## gallium nitride
GGA-PBE results
unit-cell parameter a: 3.221 Å
lattice parameter c: 5.248 Å
crystallographic density D_x: 5.897 g cm⁻³
mean nearest-neighbor separation: 1.969 Å
min. internuclear distance: 1.969 Å
measured: a = 3.189, c = 5.182 Å (hexagonal, 300 K), density = 6.07 g/cm³ (hexagonal)

## ordered MoS1.5Se0.5 [C2/m], sheet, thickness of 3 layers
r2SCAN+D3(BJ) results
calculated minimum direct energy gap: 1.644 eV

## ordered Sr0.5Ba0.5H2 [P4/mmm], neutral hydrogen monovacancy, 24-atom simulation cell, with respect to the elemental phases
PBE+D3 results
energy of formation: 0.9 eV

## AgCuAl [I4mm], (100) facet, 14.2 Å thin film
r²SCAN results
surface formation energy: 1.5 J m-2

## sanmartinite (zinc tungstate), (001) facet, 9.8 Å thin film
GGA-PBEsol results
E_vac − E_CBM: 5.0 eV

## ordered Sc0.5Ga0.5N [P3m1], neutral scandium monovacancy, cell size N_atoms = 36
GGA-PBEsol results
remark: doubtful: the moment doesn't fit the electron count, so bands are partly filled on this k-mesh
M_tot per cell: 2.052 Bohr magnetons
highest spin moment of any atom: 0.359 Bohr magnetons

## Ba2ScCAs [P-6m2]
PET-OMat-S (machine-learned potential) results
atomic volume: 30 Å³ per atom

## CuAu-ordered GaP0.5As0.5
SevenNet-0 (machine-learned potential) results
atomic volume: 22 Å³ per atom

## hexagonal cadmium sulfide, (10-10) facet, 7.3 Å thin film
Stillinger-Weber (force field) results
surface formation energy: 0.8 J m-2

## MnZn [Pm-3m], (110) facet, 10.4 Å thin film
GGA-PBE results
electron work function: 4.7 eV

## BaTaNb2O6 [Amm2], neutral niobium monovacancy, 30-atom simulation cell, with respect to the elemental phases
GGA-PBE results
remark: doubtful: it includes the strain energy of another functional's geometry
energy of formation: -0.3 eV

## Cs4PbCl6 [R-3c]
PET-MAD-S 1.6+D3(BJ) (machine-learned potential) results
atomic volume: 37 Å³ per atom

## ordered Ta0.5Nb0.5Al3 [Cmmm], hafnium atom occupying a niobium lattice site, 1-in-4 doping, with -0.75% equibiaxial strain parallel to (010), a {001} plane of the underlying tetragonal lattice
GGA-PBE results
remark: doubtful: it includes the strain energy of another functional's geometry
energy of substitution: 0.2 eV

## zincblende aluminum phosphide, (110) facet, 9.7 Å thin film
GGA-PBEsol results
E_vac − E_CBM: 4.8 eV

## hexagonal sodium antimonide [P6_3/mmc], (0001) facet, 9.5 Å thin film
HSE06@PBE results
valence band maximum below the vacuum level: 3.1 eV
measured: Na3Sb (P63/mmc): ionisation energy = 3.1 eV (film, photoelectric threshold energy, photoemission threshold)

## CrZnTe2 [R-3m], (11-20) surface, 7.9 Å film
GGA-PBEsol results
remark: not the ground state
mean nearest-neighbor separation: 2.675 Å
slab thickness d between the centres of the outermost atoms: 6.153 Å
min. internuclear distance: 2.631 Å

## TiTa3NbC5 [R3m]
GGA-PBEsol results
E_f: -0.7 eV atom⁻¹

## Hf2CuAl3 [R-3m]
PW91 results
density of states N(E) averaged over approximately E_F ± 0.4 eV: 0.683 states/eV per atom

## VW4Ge3Si7 [Cm], neutral silicon monovacancy (site 3 of 7), 30-atom simulation cell, with respect to the elemental phases
PET-OMat-S (machine-learned potential) results
energy of formation: 2.2 eV

## YScN2, (110) film, ~10 Å thick ({100} of the parent cubic lattice), outermost Y replaced by Ga
revTPSS results
E_vac − E_CBM: 4.4 eV

## Ag3CuI4 [P-43m]
PET-MAD-S 1.6 (machine-learned potential) results
E_f: -0.4 eV atom⁻¹

## ZrGaH3 [Cmcm], (001) facet, 8.2 Å thin film
LDA results
remark: doubtful: it includes the strain energy of another functional's geometry
surface formation energy: 0.9 J m-2

## A15 Mo3Os [Pm-3n], Pt substituting for Os, 1 in 8
r²SCAN results
unit-cell parameter a: 4.977 Å
average nearest-neighbor distance at the 12-coordinate dopant site: 2.807 Å
atomic volume change ΔΩ/Ω_0: 0.153 %

## Co2IrNiSi4 [Pm]
PET-OMat-S (machine-learned potential) results
atomic volume: 13 Å³ per atom

## ZrSSe [Imma], (110) facet, 10.7 Å thin film
RPBE results
E_vac − E_CBM: 5.0 eV

## TiNbRu2 [Fm-3m]
LDA results
remark: doubtful: it includes the strain energy of another functional's geometry
E_f: -0.4 eV atom⁻¹

## CsRb3Pt2Cl12 [P-4m2]
r²SCAN results
remark: doubtful
directional harmonic mean hole mass ⟨1/m_h*⟩⁻¹: 2.944 mₑ

## MgZnCd4O6 [Cm]
GGA-PBEsol results
calculated band gap E_g: 0.3 eV

## Ta5NbC3 [P1], neutral Nb-on-C antisite (next to 1 Nb and 5 Ta), 36-atom cell, from the pure elements
GGA-PBEsol results
energy of formation: 9.0 eV

## TaNb2V2N5 [P3m1], chromium atom occupying a vanadium lattice site (site 2 of 2), 25% Cr-doped
GGA-PBEsol results
remark: doubtful
unit-cell parameter a: 2.859 Å
lattice parameter c: 13.79 Å
average nearest-neighbor distance at the 6-coordinate dopant site: 2.078 Å
atomic volume change ΔΩ/Ω_0: -0.401 %

## titanium monosilicide [Cmmm]
GGA-PBE results
density of states N(E) averaged over approximately E_F ± 0.2 eV: 0.568 states/eV per atom

## Mo3Al3Si2Ge [C2]
LAK results
remark: doubtful: it includes the strain energy of another functional's geometry
energy of mixing ΔE_mix (reference states: MoAlGe and MoAlSi, both in space group P3212): 3.349 meV per atom